DFT results

C on B's site next to Mg on B's site in BN (F-43m) (charge -1, spin 1/2, about C1 symmetry, nucleus: B with 4 N at 1.56 to 1.57 Å, 2.35 Å from the atom with the most spin) was studied in r2SCAN on HSE06 geometries (remark: this charge is never the stable one), where its ¹¹B nuclear quadrupole coupling eQV_zz/h equals -0.19 MHz and its ∫(ρ↑ − ρ↓) dV over the atom's Voronoi cell equals 0.018 electrons.